Crystal & Space group & System & Functional & Surface energy [J/m2] \\
\hline
(1 0 0)-oriented HgCu$_2$GeSe$_2$S$_2$ surface & C2 & outermost layer a half-occupied layer of Cu, subsurface Se & DFT-r2SCAN & 0.33 \\
(10-10)-oriented CoMgSrF$_6$ surface & P-31c & outermost layer a half-occupied layer of Sr$_2$F$_4$, subsurface MgCo & r²SCAN+U & 0.81 \\
(1 0 1)-oriented Co$_2$LuGe$_2$ surface & I4/mmm & outermost layer a half-occupied layer of Lu, subsurface Co & DFT-r2SCAN & 1.80 \\
(0001)-oriented Fe$_2$La$_2$I surface & P6$_3$/mmc & outermost layer a half-occupied layer of I, subsurface La & r²SCAN+rVV10 & 0.52 \\
(11-20)-oriented V$_2$Ba$_3$O$_3$S$_4$ surface & P6$_3$ & outermost layer Ba, subsurface S & DFT-r2SCAN & 0.55 \\
(10-10)-oriented D019 PtCo$_3$ surface & - & outermost layer Pt, subsurface Co & DFT-r2SCAN & 2.09 \\
(01-12)-oriented CoBa$_2$B$_6$O$_{12}$ surface & R-3 & outermost layer O (out of BO), subsurface Ba, B (out of BO) and O & r²SCAN+U & 0.59 \\
CaMgGe & Pnma & (100) surface, ending in Ca over Mg & DFT-r2SCAN & 0.88 \\
(2 1 0)-oriented pyrite-type MnTe$_2$ surface & Pa-3 & outermost layer a half-occupied layer of Mn, subsurface Te & r²SCAN+rVV10 & 0.56 \\
(1 0 0)-oriented SnHgCu$_2$Te$_2$S$_2$ surface & C2 & outermost layer a half-occupied layer of Cu, subsurface Te & r²SCAN+rVV10 & 0.41 \\
(1 1 2)-oriented AlGa$_2$Nb surface & I-4m2 & outermost layer AlGa2Nb, subsurface AlGa2Nb & DFT-r2SCAN & 1.56 \\
(1 1 0)-oriented GaSc$_3$C surface & Pm-3m & outermost layer a half-occupied layer of Sc, subsurface ScGaC & DFT-r2SCAN & 1.73 \\
(2 0 -1)-oriented Nb$_2$Se surface & C2/m & outermost layer Se, subsurface Nb and Nb & DFT-r2SCAN & 1.30 \\
(0 1 0)-oriented BiCoO$_5$As surface & P-1 & outermost layer a half-occupied layer of O, subsurface Co & r²SCAN+U & 0.80 \\
(11-21)-oriented Au$_5$Sr surface & P6/mmm & outermost layer a half-occupied layer of Au, subsurface SrAu$_4$ & DFT-r2SCAN & 0.82 \\
(1 1 0)-oriented Bi$_{10}$Ca$_{11}$ surface & I4/mmm & outermost layer a half-occupied layer of Bi, subsurface 2 Bi and Ca$_4$Bi$_2$ & r²SCAN+rVV10 & 0.75 \\
(1 0 1)-oriented Ga$_2$Rh$_4$MnMg surface & P4/mmm & outermost layer a half-occupied layer of MgMn, subsurface 2 Rh & DFT-r2SCAN & 2.21 \\
BiFeIrO6 & P-31c & (0001) surface, ending in half a plane of Fe over 3 O & DFT-r2SCAN & 0.39 \\
(1 0 0)-oriented ε-Ti$_2$N surface & P4$_2$/mnm & outermost layer Ti, subsurface N & DFT-r2SCAN & 3.03 \\
FePt2 & Cmcm & (001) surface, ending in FePt2 over FePt2 & DFT-r2SCAN & 2.18 \\
(0 0 1)-oriented BiIn$_2$Sb surface & I-42d & outermost layer a half-occupied layer of In, subsurface BiSb & r²SCAN+rVV10 & 0.57 \\
(1 1 0)-oriented Hf$_3$MgN$_4$ surface & Pm-3m & outermost layer a half-occupied layer of Hf$_2$N$_2$, subsurface MgHfN$_2$ & DFT-r2SCAN & 2.40 \\
BiMoO4F & C2/m & (001) surface, ending in O over Mo & DFT-r2SCAN & 0.41 \\
(0 1 0)-oriented metavariscite AlPO$_4$·2H$_2$O surface & - & outermost layer H, subsurface O and OH & DFT-r2SCAN & 0.40 \\